1. rhombohedral Ag3TeS3Cl in R3m, rhombohedral: AM05 electron effective mass 0.24 m_e
2. rock-salt PbSe in Fm-3m, neutral Pb vacancy, 32-atom cell: GGA-PBEsol net spin magnetic moment per cell 0.000 μ_B, maximum spin magnetic moment on a single atom 0.000 μ_B
3. GeBiScTe4, neutral Te vacancy (next to 3 Ge and 3 Sc) in a sheet, 28-atom cell: WC (remark: doubtful) VBM depth below vacuum 5.3 eV
4. HfZrW2O8 in C222: GGA-PBE mean bond length at the Zr site for 6-fold coordination 2.150 angstrom